Q: What does r²SCAN give for an In atom (bonded to 6 O; 3.34 Å from the defect) at an O vacancy holding two H (charge +2; as one H on metal and a hydroxyl; the missing O was bonded to 3 In and 1 Zn; nearest metals In at 2.1 Å, In at 2.1 Å, Zn at 2.5 Å, In at 2.6 Å and Zn at 3.2 Å) in amorphous oxide with a metal composition of In:Ga:Zn = 2:1:3 (remark: not checked against measurements; a learned potential made the glass; without the cell's charged background, about 0.2 eV higher per unit of positive charge; with the core hole its sign may differ)?
A: The initial-state In 1s core-level binding energy shift relative to the In average in the defect-free film is -0.12 eV and the In 1s binding energy shift without final-state effects, relative to the same atom in the absence of the defect is 0.11 eV.

Q: What does r²SCAN give for an In atom (bonded to 6 O; 2.81 Å from the defect) at an O vacancy holding two H (charge +2; as one H on metal and a hydroxyl; the missing O was bonded to 4 In; nearest metals In at 2.0 Å, In at 2.3 Å, In at 2.4 Å, In at 2.9 Å and In at 4.0 Å) in amorphous In2O3 (remark: not checked against measurements; a learned potential made the glass; without the cell's charged background, about 0.2 eV higher per unit of positive charge; with the core hole its sign may differ)?
A: The initial-state In 1s core-level binding energy shift relative to the In average in the defect-free film is -0.36 eV and the In 1s binding energy shift without final-state effects, relative to the same atom in the absence of the defect is 0.04 eV.

Task: estimate the r²SCAN result for an In atom (bonded to 6 O; 3.72 Å from the defect) at an O vacancy holding one H (charge -1; as H on metal; the missing O was bonded to 1 In, 1 Ga and 1 Zn; nearest metals In at 1.7 Å, Ga at 1.8 Å, Ga at 2.7 Å, Ga at 3.1 Å and In at 3.7 Å) in amorphous oxide with a metal composition of In:Ga:Zn = 3:2:1 (remark: not checked against measurements; a learned potential made the glass; metals trap two of the electrons, and in HSE06 such forms are almost never as stable as charge +1; includes a lasting rearrangement of the glass; without the cell's charged background, about 0.2 eV higher per unit of positive charge; with the core hole its sign may differ).
Answer: initial-state In 1s core-level binding energy shift relative to the In average in the defect-free film 0.05 eV and In 1s binding energy shift without final-state effects, relative to the same atom in the absence of the defect -0.03 eV

Q: What does r²SCAN give for an In atom (bonded to 6 O; 3.52 Å from the defect) at an O vacancy holding two H (charge 0; as two H on metals; the missing O was bonded to 2 In and 2 Ga; nearest metals Ga at 2.0 Å, Ga at 2.0 Å, In at 2.6 Å, In at 2.6 Å and Ga at 3.5 Å) in amorphous In-Ga oxide (In:Ga = 2:1) (remark: not checked against measurements; a learned potential made the glass; with the core hole its sign may differ)?
A: The initial-state In 1s core-level binding energy shift relative to the In average in the defect-free film is -0.10 eV and the In 1s binding energy shift without final-state effects, relative to the same atom in the absence of the defect is -0.14 eV.

Task: estimate the r²SCAN result for an In atom (bonded to 5 O; 2.20 Å from the defect) at an O vacancy (charge +2; the missing O was bonded to 1 In and 2 Zn; nearest metals Zn at 2.0 Å, In at 2.2 Å, Zn at 2.4 Å, Ga at 2.7 Å and Ga at 2.7 Å) in amorphous InGaZnO₄ (remark: not checked against measurements; a learned potential made the glass; without the cell's charged background, about 0.2 eV higher per unit of positive charge; with the core hole its sign may differ).
Answer: initial-state In 1s core-level binding energy shift relative to the In average in the defect-free film 0.47 eV and In 1s binding energy shift without final-state effects, relative to the same atom in the absence of the defect 0.36 eV

Task: estimate the r²SCAN result for an In atom (bonded to 6 O; 3.85 Å from the defect) at interstitial H (charge -1; as H on metal; nearest metals Zn at 1.6 Å, Zn at 1.9 Å, In at 2.0 Å, Zn at 2.2 Å and In at 3.4 Å) in amorphous oxide with a metal composition of In:Ga:Zn = 5:1:6 (remark: not checked against measurements; a learned potential made the glass; usually not the lowest form at this charge; without the cell's charged background, about 0.2 eV higher per unit of positive charge; with the core hole its sign may differ).
Answer: initial-state In 1s core-level binding energy shift relative to the In average in the defect-free film -0.49 eV and In 1s binding energy shift without final-state effects, relative to the same atom in the absence of the defect -0.05 eV

Task: estimate the r²SCAN result for an In atom (bonded to 5 O; to 6 O without the defect; 4.00 Å from the defect) at an O vacancy (charge 0; the missing O was bonded to 2 In, 1 Ga and 1 Zn; nearest metals Zn at 1.7 Å, Ga at 2.0 Å, In at 2.4 Å, In at 2.6 Å and Ga at 3.2 Å) in amorphous oxide with a metal composition of In:Ga:Zn = 4:1:1 (remark: not checked against measurements; a learned potential made the glass; with the core hole its sign may differ).
Answer: initial-state In 1s core-level binding energy shift relative to the In average in the defect-free film 0.80 eV and In 1s binding energy shift without final-state effects, relative to the same atom in the absence of the defect 0.29 eV

Task: estimate the r²SCAN result for an In atom (with a share of the trapped electrons; neighbours O at 2.09, 2.11 and 2.25 Å; nearest metal Zn at 2.56 Å; 2.18 Å from the defect) at an O vacancy holding one H (charge -1; as H on metal; the missing O was bonded to 2 In, 1 Ga and 1 Zn; nearest metals Ga at 2.1 Å, In at 2.2 Å, Zn at 2.2 Å, In at 2.4 Å and Zn at 3.2 Å) in amorphous oxide with a metal composition of In:Ga:Zn = 1:3:2 (remark: not checked against measurements; a learned potential made the glass; it may ionize in a larger cell; metals trap two of the electrons, and in HSE06 such forms are almost never as stable as charge +1; without the cell's charged background, about 0.2 eV higher per unit of positive charge; with the core hole its sign may differ).
Answer: initial-state In 1s core-level binding energy shift relative to the In average in the defect-free film -0.36 eV and In 1s binding energy shift without final-state effects, relative to the same atom in the absence of the defect -0.05 eV

Task: estimate the r²SCAN result for an In atom (bonded to 4 O; to 5 O without the defect; 2.42 Å from the defect) at an O vacancy with one H 2.3 Å away (charge -1; as H on metal; the missing O was bonded to 1 In and 4 Zn; the metals nearest to the vacant site are Zn at 1.5 Å, Zn at 1.7 Å, Zn at 2.0 Å, Zn at 2.4 Å and In at 2.4 Å) in non-crystalline In-Zn oxide of metal composition In:Zn = 1:5 (remark: not checked against measurements; a learned potential made the glass; it may ionize in a larger cell; metals trap two of the electrons, and in HSE06 such forms are almost never as stable as charge +1; without the cell's charged background, about 0.2 eV higher per unit of positive charge; with the core hole its sign may differ).
Answer: initial-state In 1s core-level binding energy shift relative to the In average in the defect-free film 0.42 eV and In 1s binding energy shift without final-state effects, relative to the same atom in the absence of the defect 0.05 eV

Q: What does r²SCAN give for an In atom (bonded to 6 O; 3.79 Å from the defect) at an O vacancy holding two H (charge +2; as one H on metal and a hydroxyl; the missing O was bonded to 3 Ga; nearest metals Ga at 2.0 Å, Ga at 2.1 Å, Ga at 2.3 Å, Ga at 2.8 Å and Ga at 3.1 Å) in amorphous In-Ga oxide (In:Ga = 1:2) (remark: not checked against measurements; a learned potential made the glass; without the cell's charged background, about 0.2 eV higher per unit of positive charge; with the core hole its sign may differ)?
A: The initial-state In 1s core-level binding energy shift relative to the In average in the defect-free film is 0.35 eV and the In 1s binding energy shift without final-state effects, relative to the same atom in the absence of the defect is 0.15 eV.

Task: estimate the r²SCAN result for an In atom (bonded to 5 O; 3.80 Å from the defect) at interstitial H (charge -1; as H on metal; nearest metals In at 1.8 Å, Ga at 2.5 Å, Ga at 2.7 Å, Ga at 2.9 Å and Ga at 3.0 Å) in non-crystalline In-Ga oxide of metal composition In:Ga = 1:5 (remark: not checked against measurements; a learned potential made the glass; usually not the lowest form at this charge; without the cell's charged background, about 0.2 eV higher per unit of positive charge; with the core hole its sign may differ).
Answer: initial-state In 1s core-level binding energy shift relative to the In average in the defect-free film -0.23 eV and In 1s binding energy shift without final-state effects, relative to the same atom in the absence of the defect 0.05 eV

Q: What does r²SCAN give for an In atom (bonded to 5 O; 3.53 Å from the defect) at an O vacancy holding one H (charge +1; as H on metal; the missing O was bonded to 1 Ga and 3 Zn; nearest metals Ga at 1.7 Å, Zn at 2.0 Å, Zn at 2.1 Å, Zn at 2.6 Å and Zn at 3.4 Å) in amorphous oxide with a metal composition of In:Ga:Zn = 1:3:6 (remark: not checked against measurements; a learned potential made the glass; without the cell's charged background, about 0.2 eV higher per unit of positive charge; with the core hole its sign may differ)?
A: The initial-state In 1s core-level binding energy shift relative to the In average in the defect-free film is -0.02 eV and the In 1s binding energy shift without final-state effects, relative to the same atom in the absence of the defect is 0.03 eV.